DFT results

a mean-field microkinetic model on rev-vdW-DF2 (worse than guessing on published processes) gives the thermal ALD process for CoSi with Co(CH2CHCH2)(CO)3 as the first precursor and Si2H6 as the second reactant on Co- and Si-co-terminated CoSi(100) (doses: 10 Pa for 2 s then 100 Pa for 10 s, with 5 s purges) (remark: this model missed its lab check; growth from the precursor alone may be false; the model has no sink for the precursor's carbon, so any that stays limits growth; unlimited, CVD-like growth from an endless supply of gas, off the film's composition, with solid C favoured) a net Co growth per cycle at 300 °C of 2.8 atoms/nm², a net Si growth per cycle at 300 °C of 5.5 atoms/nm², a net Co growth per cycle at 400 °C of 5.2 atoms/nm² and a net Si growth per cycle at 400 °C of 10 atoms/nm².

a mean-field microkinetic model on rev-vdW-DF2 (worse than guessing on published processes) predicts that the CoSi2 film grown by thermal ALD from sequential Co2(CO)8 and SiH4 exposures, in that order, on Si-terminated CoSi2(111) (doses: 10 Pa for 2 s then 100 Pa for 10 s, with 5 s purges) (remark: this model missed its lab check; growth from the precursor alone may be false; the model has no sink for the precursor's carbon, so any that stays limits growth; no growth of CoSi2, with solid SiC favoured; that may be false, as this functional puts deposition too far uphill) has a net Co growth per cycle at 100 °C of 0.00 atoms/nm², a net Si growth per cycle at 100 °C of 0.00 atoms/nm², a net Co growth per cycle at 200 °C of 0.00 atoms/nm² and a net Si growth per cycle at 200 °C of 0.00 atoms/nm².